Simulation summary

crystal	space group	functional	average volume per atom [Å3/atom]
ordered Hg0.5Cd0.5	R-3m	PBE	25